Computed values

formula  space group  case  method  result
YNi₅  P6/mmm, No. 191  under biaxial strain of +3% in the (0001) plane  DFT-PBEsol  magnetic moment 0.20 μ_B/atom
Pb₂CuTeO₆  I4/m, No. 87  +2% equibiaxial strain in (001), other strain components zero  r2SCAN+rVV10  me* 1.42 m₀